DFT results

crystal & space group & functional & result \\
\hline
PtAlGa & F-43m & GGA-PBE & highest zone-center phonon frequency of the computed cell 267.1 1/cm \\
ordered Zn2Sn0.5Si0.5O4 & F-43m & r²SCAN & highest zone-center phonon frequency of the computed cell 776.7 1/cm \\
ordered Al0.25Ga0.75P0.75As0.25 & Amm2 & GGA-PBEsol & highest zone-center phonon frequency of the computed cell 423.6 1/cm; excess enthalpy over a mechanical mixture of Amm2 Ga4P3As and Amm2 Al4P3As -1.732 meV per atom \\
Al4Sb3P & P-43m & WC & highest zone-center phonon frequency of the computed cell 366.7 1/cm \\
TaVNb2O10 & Cm & MACE-MPA-0+D3(BJ) (machine-learned potential) & highest zone-center phonon frequency of the computed cell 965.6 1/cm \\
CuAu-ordered GaAs0.5P0.5 & - & GFN1-xTB (tight binding) & highest zone-center phonon frequency of the computed cell 300.0 1/cm; excess enthalpy over a mechanical mixture of F-43m GaAs and F-43m GaP -20.54 meV per atom \\
InBiSc2Te6 & Pm & PBE+D3(BJ) & highest zone-center phonon frequency of the computed cell 232.6 1/cm; excess enthalpy over a mechanical mixture of R3m BiScTe3 and R3m InScTe3 -0.925 meV per atom \\
ordered Al0.25Ga0.75Sb0.5As0.5 & Fmm2 & GGA-PBE & highest zone-center phonon frequency of the computed cell 306.3 1/cm; excess enthalpy over a mechanical mixture of P-4m2 Al2SbAs and P-4m2 Ga2SbAs 3.227 meV per atom \\
cubic GaP & - & GGA-PBEsol & highest zone-center phonon frequency of the computed cell 359.3 1/cm \\
ordered SnSe0.25S0.75 & Pm-3m & GGA-PBE & highest zone-center phonon frequency of the computed cell 102.3 1/cm \\
Ta3NbSe16I2 & F222 & MACE-MPA-0 (machine-learned potential) & highest zone-center phonon frequency of the computed cell 261.4 1/cm; excess enthalpy over a mechanical mixture of I422 Ta2Se8I and I422 Nb2Se8I -1.762 meV per atom \\
NaLi2N3O6 & Imm2 & GGA-PBEsol & highest zone-center phonon frequency of the computed cell 1351 1/cm \\
bct C & I4/mmm & MEAM (force field) & highest zone-center phonon frequency of the computed cell 1068 1/cm \\
Sn3Si & P-4m2 & PET-OMat-S (machine-learned potential) & highest zone-center phonon frequency of the computed cell 300.3 1/cm; mixing enthalpy (reference states: Si and Sn, both in space group Fd-3m) 115.6 meV per atom \\
cubic InAs & F-43m & PET-MAD-S 1.6 (machine-learned potential) & highest zone-center phonon frequency of the computed cell 207.3 1/cm \\
zincblende Sn0.5Si0.5 & - & GGA-PBEsol & highest zone-center phonon frequency of the computed cell 343.1 1/cm; mixing enthalpy (reference states: Si and Sn, both in space group Fd-3m) 139.8 meV per atom \\